DFT results

We ran RPBE on rescaled rev-vdW-DF2 geometries on subsurface interstitial N under the Co/Si-terminated CoSi(100) surface (1.3 N atoms/nm², most stable site 2.15 to 4.3 Å deep) (remark: the same calculation in rev-vdW-DF2 missed its lab check on pure metals) and found that its E − E(N on surface) is 2.38 eV.
When an extra hydrogen atom in an interstitial position near the boundary between SiO2 (amorphous) and MoS2 (monolayer) (0.4 Å inside 1L MoS2 from interface #1, 1 O neighbours at charge +1, 1 H neighbours at charge -1) is calculated with HISS (remark: one site in one model; a metastable level in HSE06; includes a wider rearrangement of the stack; its depth differs with its charge; the same calculation in HSE06 missed its lab check), the thermodynamic charge transition level ε(+1/0) relative to the valence band maximum of monolayer MoS2 is 1.77 eV.
When B_Al at the As core of the perfect 60° dislocation in aluminum arsenide (space group F-43m, #216) (Burgers vector 1/2⟨110⟩, line along ⟨110⟩, glide plane (111), core structure: glide set, with a 5/7 ring and a single period, one defect per 16.1 Å of line) is calculated with r²SCAN (remark: this method missed its lab check in Si), the segregation energy to the dislocation with E_F at VBM + 0.41 eV, sign chosen so that positive means attraction is 1.32 eV and the segregation energy to the dislocation with E_F at VBM + 1.35 eV, sign chosen so that positive means attraction is 0.62 eV.
When substitutional N on the Si site with added H near the Si2N2O/Si(001) interface (at a depth of 3.9 Å in the Si from interface 1) is calculated with HSE (remark: one site in one model; includes a wider rearrangement of the stack; not checked against measurements), the E_bind w.r.t. interstitial H lying 8.4 Å into the Si (ε_F = E_CBM of Si, positive if exothermic) is 2.63 eV.
When an N atom (bonded to 2 C and Zr, and to Si of the surface) of intact adsorbed Zr(NEtMe)4 on dehydrated a-SiO2 (strained, exposed Si sites, 1.4 free OH nm⁻²) (areal coverage of 0.69 per square nanometer) is calculated with r2SCAN ΔSCF on r2SCAN+rVV10 geometries (remark: not checked against measurements; one small patch, and a learned potential made the glass; the surface is metastable, as it has a lower form; at best metastable, as a reacted form is lower), the N 1s photoemission binding-energy shift ΔE_b from the N site bonded to 2 C and Zr in an isolated TEMAZr molecule is 1.82 eV, the initial-state part of the N 1s shift (relative to N bonded to 2 C and Zr in gaseous Zr(NEtMe)4) is 2.21 eV and the final-state (screening) part of the N 1s shift (relative to N bonded to 2 C and Zr in gaseous Zr(NEtMe)4) is -0.39 eV.
When a defect pair of a missing N atom and Al incorporated on the Ga sublattice in wurtzite gallium nitride (space group P6_3mc, #186) (total spin moment of 0 μB in the +3 charge state and 1 μB in the +2 charge state) is calculated with r²SCAN (remark: one charge is never the lowest (negative U); the pair isn't bound at some charges; such energies were too low in their lab check), the vertical emission energy for radiative electron capture at charge state +3 is 1.38 eV and the vertical photoionisation energy for hole release from charge state +3 is 0.99 eV.
When an N atom (bonded to 2 C and Ta; N-C 1.44 Å, N-Ta 2.06 Å) of intact adsorbed Ta(NMe2)5 on pristine TiN (100) facet (areal coverage of 0.86 per square nanometer) is calculated with r2SCAN ΔSCF on r2SCAN+rVV10 geometries (remark: not checked against measurements; the hole is probably overscreened in this small cell; a charge-transfer final state, so the main line may lie higher), the core-level N 1s binding-energy shift (relative to N bonded to 2 C and Ta in gaseous Ta(NMe2)5, a mean over 5 such atoms, after adding the adsorbate-free surface's work function) is -1.80 eV and the final-state (screening) part of the N 1s shift (relative to N bonded to 2 C and Ta in gaseous Ta(NMe2)5, a mean over 5 such atoms, after adding the adsorbate-free surface's work function) is -1.70 eV.
When the prereaction adduct in the vapor-phase silylation MoF5 + SiH2Cl2 → Mo(SiHCl2)F4 + HF (doublet state) is calculated with PBE0-D3(BJ)//ωB97X-D3(BJ) (remark: not checked against measurements), the ΔH_298 with respect to the isolated reactants is -27.8 kJ mol⁻¹.
We ran optB86b-vdW on HfSSe (Se-Hf-S from the top) on ZrS2 in the AbC BcA stacking (site letters run upward, cations lowercase and anions uppercase, layers constrained to equal in-plane lattice constants) (remark: not checked against measurements) and found that its Δφ (electrostatic potential in vacuum, above minus below) is 8.5 mV, its interlayer shear mode (SM) frequency for rigid layers is 10.7 cm⁻¹ and its interlayer breathing mode of rigid layers is 33.4 cm⁻¹.
We ran ωB97M-V//r2SCAN+rVV10 on the reaction Cl* + H* → HCl(g) (recombinative desorption) at two bonded surface atoms (In-Cl and P-H) on otherwise clean InP(111)A with the 2×2 reconstruction (in-plane supercell area 1.80 nm²) (remark: not checked against measurements) and found that its reaction energy including product desorption is 1.47 eV, its ΔE(ads. products), pre-desorption reaction energy is 1.13 eV and its energy required to desorb the gaseous product is 0.34 eV.
When the dissociation of adsorbed CH3CH2I into adsorbed CH2CH2I and H on C2H5-precovered Ru(0001) (4.9 C2H5 per nm²) (slab cell with a surface area of 1.02 nm²) is calculated with rev-vdW-DF2 (remark: not checked against measurements; an adsorbed state may be short-lived; the layer has a lower arrangement that the search missed; the search may have missed a lower arrangement of the layer), the reaction energy relative to isolated adsorbed species, without coadsorbate interactions is 0.48 eV.
When the midpoint structure between the AbbA BccB and AbbA CaaC registries of R-stacked bilayer GaSe (under -4% biaxial strain, stacking listed bottom to top, anions in uppercase) is calculated with r2SCAN+rVV10 (remark: not checked against measurements), the total energy minus that of the AbbA BccB stacking sequence is 10.94 meV per unit cell and the vertical distance between the nearest atomic planes of adjacent layers is 3.463 angstrom.